Calculated properties

Calculations on MgCdS2 (Pmmn) with PET-OMat-S (machine-learned potential) yield a V/N of 19.4 Å³ per atom.